Calculated properties

gaseous BMe2(iPr), name: isopropyldimethylborane by binary-encounter-Bethe (BEB) theory on G0W0 levels//ωB97X-D3(BJ) (remark: this method missed its lab check) → maximum total electron ionization cross section σ$_{max}$ 17.6 Å²
Ti(OiPr)4 adsorbed on bare Cu2O(111), 0.81 intact molecules per nm² by HSE06-D3//r2SCAN+rVV10 (remark: not checked against measurements) → energy of adsorption, negative when adsorption is favorable -3.78 eV
H diffusion along the (11-21)[1-100] symmetric tilt grain boundary in hcp Ti by DFT-PBEsol (remark: the same calculation in r2SCAN missed its lab check) → energy difference between substitutional H and the most stable state of H there 1.16 eV, relative energy of interstitial H, referenced to the most stable H state there 0.00 eV
SiH$_2$I$_2$ on Co/Si-terminated CoSi(100) at an EtCp precoverage of 1.9 per nm², slab area 1.56 × 10⁻¹⁴ cm² per cell by optB88-vdW//rev-vdW-DF2 (remark: the same calculation in rev-vdW-DF2 missed its lab check on clean surfaces; it may split as it lands) → E$_{ad}$ (negative = bound) -2.36 eV